We ran PBEsol on rutile-type WO2 and found that its N(E) within ~0.2 eV of E_F is 0.246 states/eV per atom.